DFT results

La2PtN2 (I4/mmm) | GGA-PBEsol | compression modulus: 130 GPa
TaMo2RuGe8 (Pm), neutral V_Ge center (site 4 of 8), 24-atom cell | GGA-PBEsol | average DOS within approximately ±0.4 eV of the Fermi level: 0.436 states/eV per atom
Sc4Ag2ZnGa (R-3m), (11-20) surface, 4.7 Å film | HSE | workfunction: 3.70 eV
MoPd2 (I4/mmm), neutral V_Pd center, 27-atom cell | r²SCAN | average DOS within approximately ±0.4 eV of the Fermi level: 0.736 states/eV per atom
Sn3SiGe (Imm2) | PET-OMAD-S (machine-learned potential) | compression modulus: 50 GPa
NaCuZrTe3 (Pnma), (100) surface, 7.4 Å film | r²SCAN | average nearest-neighbor distance ⟨dNN⟩: 2.789 Å | film thickness t from the outermost nuclear positions: 5.256 Å | shortest nearest-neighbor distance: 2.628 Å
RbAgO2 (Pmmm), neutral Ag_i center, 32-atom cell | HSE | calculated largest energy gap near the Fermi level: 1.275 eV | calculated HOMO-LUMO gap: 0.000 eV | net spin magnetization integrated over the cell: 0.994 μ_B | highest spin magnetic moment among all atomic sites: 0.105 μ_B
Pt2CuS4 (P2/m), Pd_Cu center, 1 in 4 | HSE | calculated largest energy gap near the Fermi level: 0.340 eV | calculated HOMO-LUMO gap: 0.000 eV
Ba2Bi2O2Te3 (C2/m) | r²SCAN | formation energy: -1.57 eV/atom
HgCd2 (I4/mmm), (001) surface, 8.7 Å film | TASK (remark: doubtful) | average DOS within approximately ±0.2 eV of the Fermi level: 0.273 states/eV per atom
TaIrSi (Pnma), (110) surface, 6.5 Å film | r²SCAN | average DOS within approximately ±0.2 eV of the Fermi level: 0.564 states/eV per atom
Ba2SnBi2 (P4/mbm), (100) surface, 12.6 Å film | HSE (remark: doubtful) | workfunction: 2.89 eV
Rh2In2Sn, (10-10) film, about 8 Å thick (on the ordered crystal's own axes), with Al for the outermost In | HSEsol+SOC (remark: doubtful) | workfunction: 4.58 eV
La4CoTe2 (I4/mmm), (100) surface, 12.1 Å film | r²SCAN | specific surface energy: 0.58 J/m^2
ZrAu3 (Pmmn), (100) surface, 4.8 Å film | r²SCAN (remark: doubtful) | average DOS within approximately ±0.2 eV of the Fermi level: 0.613 states/eV per atom
Ti6Ir7Al16 (Fm-3m) | optB86b-vdW (remark: doubtful) | average DOS within approximately ±0.4 eV of the Fermi level: 0.533 states/eV per atom
Cs4O5At (I4), neutral V_Cs center, 30-atom cell, from the pure elements | HSE (remark: doubtful: it includes the strain energy of another functional's geometry) | formation energy: 2.25 eV
Be3CdZn3S7 (R3m), neutral S vacancy (site 6 of 7), 42-atom cell | DFT-LDA | calculated largest energy gap near the Fermi level: 1.892 eV | calculated HOMO-LUMO gap: 1.892 eV
Pt4Ag (C2/m), (001) surface, 17.9 Å film | r2SCAN+rVV10 | workfunction: 5.84 eV
Zr3TaS8 (R-3m), neutral V_S center (next to 1 Ta and 2 Zr), 24-atom cell | optB88-vdW | average DOS within approximately ±0.4 eV of the Fermi level: 0.410 states/eV per atom
La2RhSe (R-3m), (11-20) surface, 8.2 Å film | HSEsol+SOC | average DOS within approximately ±0.2 eV of the Fermi level: 0.546 states/eV per atom
W7MoN8 (P2), neutral V_W center (site 3 of 4), 32-atom cell | r2SCAN+SOC | average DOS within approximately ±0.4 eV of the Fermi level: 0.429 states/eV per atom
InSnSb (P3m1), (11-20) surface, 8.6 Å film | HSE (remark: doubtful) | average DOS within approximately ±0.2 eV of the Fermi level: 0.198 states/eV per atom
Ag6CdHg2Sn3S6Se6 (P1) | GGA-PBEsol | atomic volume: 25.6 A^3/atom